First-principles data

When Ni3Sn-type lanthanum trialuminide in P63/mmc is calculated with linear response in PBEsol, the total EPC strength is 0.27.
We ran linear response in PBEsol on orthorhombic AcSiH in Cmcm and found that its total EPC strength is 0.26.
We ran linear response in PBEsol on L21 ScCu2Al and found that its total EPC strength is 0.31.
We ran linear response in PBEsol on Ti2Al3 in Fdd2 and found that its total EPC strength is 0.24.